With DFT (r2SCAN), we obtain for F on O's site next to N on O's site in α-SnO (P4/nmm) (charge 0, atom: Sn with 1 N at 2.16 Å, 2 O at 2.17 to 2.29 Å and 1 F at 2.44 Å, 2.2 Å from the defect) a Bader charge of Sn (ground state) of 1.25 e and a change in the Bader charge of Sn (from the perfect crystal) of -0.07 e.
With RPBE, we obtain for a single Mo adatom on Mn-substituted Al(111) (Mn in 1/4 of the top layer) (remark: not checked against measurements; the search for paths was incomplete; a lower route may have been missed; the adatom is metastable, as it's lower once it enters or rearranges the surface; the adatom is partly embedded, or the surface buckles under it; the added element's arrangement is assumed) a hopping diffusion barrier in the easiest direction of 2.111 eV and a barrier for exchange with a surface atom of 0.369 eV.
With DFT (r2SCAN), we obtain for cadmium-doped germanium (Fd-3m) with a substitutional dopant concentration of 3.4×10²⁰ cm⁻³ (0.781 at.%) (periodic array of neutral dopants, at the undoped r2SCAN lattice, conduction band edge taken at L) (remark: not checked against measurements) a change from spin-orbit coupling in the Fermi level's depth in the band (undoped host with as many holes in rigid bands) of 0.091 eV.
With G0W0@ωB97X-D3(BJ)//ωB97X-D3(BJ), we obtain for gaseous Ga(MeCp) (name: (methylcyclopentadienyl)gallium) a binding energy of occupied level 1 (counted from the highest, with levels of like energy grouped) of 8.5 eV.
With DFT (r2SCAN), we obtain for Cl in an interstitial position (Cl_i) in cubic boron monoarsenide (No. 216) (defect charge of +1) a distance from Cl to B (the nearest B) of 1.77 Å, a distance from Cl to As (the nearest As) of 2.09 Å, a distance from Cl to B (the 2nd nearest B) of 2.49 Å and a distance from Cl to As (the 2nd nearest As) of 2.52 Å.
Calculations on the In(CH3)3 + TiCl4 → In(CH3)2Cl + Ti(CH3)Cl3 ligand-exchange transition state in the gas phase (S = 0 pathway) with ωB97X-D3(BJ) yield a Ti-C distance (forming bond) of 2.98 Å and a Ti-C Mayer bond order (forming bond) of 0.18.
Calculations on an F atom (in ClF; bonded to Cl) of reacted ClF3 (split into ClF2 (on In and O) and F (on In)) on bare (111) slab of bixbyite-phase In2O3 (θ = 0.56 nm⁻²) with r2SCAN on r2SCAN+rVV10 geometries (remark: other products may be lower; less sure, as electrons probably drifted into a level that the hole pulls down) yield a Bader charge of F (with the core hole, counting its charge) of 0.09 e and an adsorbate's gain of Bader electrons with the core hole (which overstates the charge transfer) of 0.49.
With dielectric-dependent range-separated hybrid r2SCAN, we obtain for P on Mo's site in free-standing monolayer 2H-MoS2 a most stable charge with Fermi level in mid gap of 0.00 e, a highest stable charge of 1 e and a lowest stable charge of -1 e.
Calculations on Ga vacancy (V_Ga) near the heterojunction of pseudomorphic Al0.25Ga0.75N with GaN(0001) (6.1 Å deep in Al0.25Ga0.75N, from interface 2 (N-polar (000-1) GaN against Al0.25Ga0.75N), 4-fold N coordinated) with DFT (r2SCAN) (remark: one site in one model; the same calculation in HSE06 missed its lab check) yield an effective correlation energy U (charge -1) of 0.36 eV and an effective correlation energy U (charge -2) of 0.39 eV.
Calculations on GaSb (space group F-43m) doped with 5.5×10²⁰ cm⁻³ Se occupying 3.12% of the Sb sublattice (periodic dopant array, charge state q = 0, cell fixed to the undoped r2SCAN+rVV10 lattice, no SOC) with LAK on r2SCAN geometries (remark: not checked against measurements) yield a spectral weight kept by the unfolded band (at the Fermi surface) of 57 %, a share of the band on Se (at the Fermi surface) of 6.0 % and a share of the band on the replaced atom before doping (at the Fermi surface) of 1.6 %.
With r2SCAN + one-dimensional multiphonon theory with HSE06 coupling, we obtain for Ga on Al's site next to interstitial H in alpha-Al2O3 (R-3c) (net spin 0 μB at charge -1 and 1 μB at charge -2) (remark: from an extrapolated curve; such values missed their lab check badly, and real capture can be far faster) a direct multiphonon capture cross-section at 300 K (electron capture at charge -1) of 2.5e-21 cm².
With rev-vdW-DF2, we obtain for the surface reaction MoOCl4* + H* ⟶ MoOCl3* + HCl* over Si-terminated Mo3Si(110) with 14.8 nm⁻² of preadsorbed H (slab cell with a surface area of 1.35 nm²) (remark: this method missed its lab check on clean surfaces' barriers; the barrier may be too high, as the path starts above the reactants' lowest state; the layer rearranges into a higher form than its reference, and a lower one may exist; the clean surface's value is doubtful; the barrier may be too low, as DFT didn't follow the whole path) an energy of the transition state less that on the clean surface, both relative to the gas of 1.33 eV.